RPBE//r2SCAN+rVV10 predicts that the reaction Zr* + 4 F* + CH4(g) → Zr vacancy + ZrF3(CH3)(g) + HF(g) at a top Zr atom (originally bonded to 6 F; already out on the surface, 6.4 Å from its lattice site) on fluorinated m-ZrO2(-111), F areal density 18.0 × 10¹⁴ cm⁻² (in a rebuilt form of the surface, 1.33 nm² cell) (remark: r2SCAN+rVV10 missed its lab check on which materials etch; the surface has many rebuilt forms, and lower ones may exist; the surface is metastable, as it has a lower form) has an overall reaction energy, normalized per atom removed of 3.22 eV.
HSE06-D3(BJ)//r2SCAN+rVV10 predicts that the reaction Al* + 3 F* + 2 pyridine(g) → Al vacancy + AlF3(py)2(g) (py = pyridine) at a top Al atom (originally bonded to 5 F) on α-AlF3 (11-20) surface (1.39 nm² cell) (remark: not checked against measurements) has an overall reaction energy, normalized per atom removed of 1.17 eV.